DFT results

r2SCAN predicts that YLu7C3N [Cm] has an average nearest-neighbor distance around Y (CN = 3) of 2.459 Å and an average nearest-neighbor distance around Lu (CN = 3) of 2.394 Å.